Calculated properties

## C dangling bond (backed by three Si, a C adatom over a second-layer C) near the interface of SiO2 on the polar faces of 4H-SiC, a-SiO₂, 0.4 Å from interface 1 with the Si-terminated (0001) face of 4H-SiC
DFT-HSE06 results
remark: one site in one model
total spin magnetization in charge state -1: 0.00 Bohr magnetons
d_min of the C atom (bond to Si, q = -1): 2.019 Å
IAO partial charge on C (charge state -1): -0.96 e